First-principles data

Q: What does RPA (VASP) give for O adsorbed on monolayer Al on Ir/Rh(111)?
A: The differential O adsorption energy from 1/2 to 1 ML is -5.04 eV.

Q: What does HSE06 (VASP, free layers: 2, k points: 12, layers: 4) give for an oxygen adlayer on a Zr(0001) slab strained by +0.7%?
A: The differential O adsorption energy from 1/2 to 1 ML is -5.26 eV.

Q: What does r2SCAN (our DFT code, four layers) give for oxygen on a monolayer of Pt on Os(0001) at +4% strain?
A: The differential O adsorption energy from 1/2 to 1 ML is 0.44 eV.

Q: What does the mean of r2SCAN and BEEF-vdW give for O/Nb/Ir/Nb(110) at -2% strain?
A: The differential O adsorption energy from 1/2 to 1 ML is -3.96 eV and the ΔE for exchanging the top two layers in the presence of oxygen is 1.4 eV per atom.